First-principles data

We ran HISS on an O vacancy in the interfacial region between Al2O3 and the Ga-terminated GaAs(001) substrate (5.9 Å into the amorphous Al2O3 from interface 2, the lower cation-terminated (001) face of GaAs against Al2O3, at a site bonded to 3 Al) (remark: one site in one model; one charge is only metastable; the glass itself may hold the carrier; includes a wider rearrangement of the stack; a lower structure may be missing; the same calculation in HSE06 missed its lab check) and found that its thermodynamic charge-state transition energy (+2/+1) from the valence band top of GaAs is 2.58 eV.

When V_As near the HfO2/GaAs(110) interface (0.9 Å into the GaAs from interface 1, the upper (110) face of GaAs against HfO2, at a site bonded to 3 Ga + 1 Hf) is calculated with HSE06 (remark: one site in one model; one charge is only metastable; includes a wider rearrangement of the stack; not converged with the cell's size; this method missed its lab check), the thermodynamic charge-state transition energy (+3/+1) from the valence band top of GaAs is -0.32 eV, the trap depth below the GaAs conduction band edge, +3/+1 transition is 1.57 eV, the (+3/+1) charge transition level above the VBM of amorphous HfO2 is 3.16 eV, the energy from the +3/+1 transition level up to the amorphous HfO2 CBM is 2.40 eV, the thermodynamic charge-state transition energy (+2/+1) from the valence band top of GaAs is -0.94 eV and the trap depth below the GaAs conduction band edge, +2/+1 transition is 2.19 eV.